Calculated properties

compound	case	theory	remark	result
gas-phase abstraction Cu(iPr-amd) + CH3 → Cu(CH3CH(CH3)NC(CH2)NCH(CH3)CH3) + CH4	iPr-amd: N,N'-diisopropylacetamidinate	ωB97M-V//ωB97X-D3(BJ)	this method missed its lab check on activation energies	activation enthalpy at 298 K relative to the separated reactants on the doublet surface 41.3 kJ/mol
gas-phase reaction SiMe3(NEtMe) → SiHMe3 + MeN=CHMe	-	ωB97M-V//PBE0-D3(BJ)	not checked against measurements	enthalpy of activation, ΔH‡, at T = 298 K for one step 323.1 kJ/mol; Gibbs free energy of activation at 298 K and 1 bar (one step) 324 kJ/mol; Gibbs free energy of activation at 500 K and 1 bar (one step) 324 kJ/mol; Gibbs free energy of activation at 700 K and 1 bar (one step) 325 kJ/mol
gas-phase reaction AlH2(CH3) → Al(CH3) + H2	-	rev-vdW-DF2//PBE0-D3(BJ)	the same calculation in ωB97M-V missed its lab check on main-group barriers	ΔH‡ at 298 K for one step 245.9 kJ/mol
gas-phase reaction Al(CH3CH(CH2)CH3)2(N(CH3)2) → Al(CH3CH(CH2)CH2)(CH3CH(CH2)CH3) + HN(CH3)2	-	rev-vdW-DF2//PBE0-D3(BJ)	the same calculation in ωB97M-V missed its lab check on main-group barriers; the saddle lies below the separated products	ΔH‡ at 298 K for one step 146.7 kJ/mol
gas-phase reaction Ni(dmap)2 + H2O → Ni(OH)(dmap) + Hdmap	dmap: 1-dimethylamino-2-propoxo	r2SCAN-D4//PBE0-D3(BJ)	not checked against measurements; the saddle lies below the separated products; a ground state's spin is unsure; the products need a change of spin; the barrier from the reactants' complex may be much higher	apparent enthalpy barrier of the single step at 298 K, relative to infinitely separated reactants 31.6 kJ/mol
the gas-phase reaction Al(C2H5)2(EtCp) → Al(C2H5)2(CH3) + cyclo[C(CH2)CHCHCHCH]	-	PBE0-D3(BJ)	the same calculation in ωB97M-V missed its lab check on main-group barriers; a bond opens before this saddle, over an unknown barrier	ΔH‡ at 298 K for one step 190.0 kJ/mol; activation entropy of an individual reaction step at 298 K and 1 bar -8 J/(mol K)
gas-phase reaction ZnCl(O2CH) → ZnHCl + CO2	-	ωB97M-V//PBE0-D3(BJ)	not checked against measurements	enthalpy of activation, ΔH‡, at T = 298 K for one step 149.5 kJ/mol; Gibbs free energy of activation at 298 K and 1 bar (one step) 148 kJ/mol; Gibbs free energy of activation at 500 K and 1 bar (one step) 147 kJ/mol; Gibbs free energy of activation at 700 K and 1 bar (one step) 147 kJ/mol
gas-phase reaction Al(CH3)3 + Si(OH)(CH3)(OSiH3)2 → Al(OSi(CH3)(OSiH3)2)(CH3)2 + CH4	second reactant: a molecular model of a silanol beside a methyl; surface modeled: a low-k organosilicate	r2SCAN-D4//ωB97X-D3(BJ)	not checked against measurements	enthalpy of the singlet transition state relative to the separated reactants at 298 K -47.1 kJ/mol